MS2 predicts that MgRuPdIn (F-43m) (remark: doubtful: it includes the strain energy of another functional's geometry) has a formation energy of -0.33 eV per atom. AM05 gives Co10SiGe (No. 44) (remark: doubtful: it includes the strain energy of another functional's geometry) a formation energy of -0.14 eV per atom. DFT (PBEsol) gives Y2Zn2Te (P-6m2) a formation energy of -0.80 eV per atom. r2SCAN meta-GGA gives NaLaAuAs (No. 216) a formation energy of -0.97 eV per atom. PET-MAD-S 1.6 (machine-learned potential) gives chalcopyrite zinc silicon nitride a formation energy of -1.00 eV per atom. AM05 predicts that Hf4PdPt3Ge4 (No. 215) has a formation energy of -0.92 eV per atom. r²SCAN+SOC gives V2GaC (No. 160) a formation energy of -0.60 eV per atom. MACE-MPA-0 (machine-learned potential) gives YAuSn (No. 186) a formation energy of -0.85 eV per atom. DFT-LDA predicts that KRbAl2O4 (I-4) (remark: doubtful: it includes the strain energy of another functional's geometry) has a formation energy of -2.89 eV per atom. RPA@r²SCAN gives K2PdF3Br (No. 38) (remark: doubtful: it includes the strain energy of another functional's geometry) a formation energy of -2.09 eV per atom. GAM gives Ta2MnFeRu4 (I4/mmm) a formation energy of -0.28 eV per atom. HSE06 hybrid DFT gives TaWNb2C4 (No. 156) (remark: doubtful: it includes the strain energy of another functional's geometry) a formation energy of -0.21 eV per atom. HSE06 hybrid DFT gives MoAlC (No. 129) (remark: doubtful: it includes the strain energy of another functional's geometry) a formation energy of 0.14 eV per atom. PBEsol+D3(BJ) gives CsInCl3 (No. 225) (remark: doubtful: it includes the strain energy of another functional's geometry) a formation energy of -1.60 eV per atom. MS-PBEl gives ZrAlSb2 (No. 38) (remark: doubtful: it includes the strain energy of another functional's geometry) a formation energy of -0.47 eV per atom. optPBE-vdW predicts that PtAu3 (No. 187) has a formation energy of 0.02 eV per atom. r²SCAN+D3(BJ)-ATM gives Zr2SiGeO8 (No. 119) a formation energy of -3.13 eV per atom. r²SCAN+D3(BJ) predicts that Li2CdSiSe4 (No. 82) has a formation energy of -0.96 eV per atom. BEEF-vdW predicts that RbNaMg2P2 (P4mm) has a formation energy of -0.61 eV per atom. DFT (PBEsol) gives InGaPAs (No. 156) a formation energy of -0.23 eV per atom. SCAN gives Mg7Zn (No. 187) a formation energy of -0.02 eV per atom. BLYP predicts that NbNi2 (No. 139) has a formation energy of -0.27 eV per atom. r2SCAN meta-GGA gives MgCuAl (No. 74) a formation energy of -0.21 eV per atom. DFT-LDA predicts that CaPtSn (No. 129) has a formation energy of -0.81 eV per atom. r2SCAN meta-GGA predicts that Rh3Pt (Cmmm) has a formation energy of -0.01 eV per atom. RPA@r²SCAN predicts that YB2 (I4/mmm) (remark: doubtful: it includes the strain energy of another functional's geometry) has a formation energy of 0.27 eV per atom. DFT-LDA gives TaZrC2 (Pmmn) (remark: doubtful: it includes the strain energy of another functional's geometry) a formation energy of -0.82 eV per atom. r2SCAN meta-GGA predicts that Ag2BC2 (No. 139) has a formation energy of 1.18 eV per atom. DFT (PBEsol) predicts that MgCdZn4S6 (No. 25) has a formation energy of -0.89 eV per atom. DFT (PBEsol) predicts that Ti2MoAu (Fm-3m) has a formation energy of -0.31 eV per atom. DFT (PBEsol) gives Cd3SSeTe (P3m1) a formation energy of -0.50 eV per atom. DFT (PBEsol) predicts that TaNbMn (No. 74) has a formation energy of -0.01 eV per atom.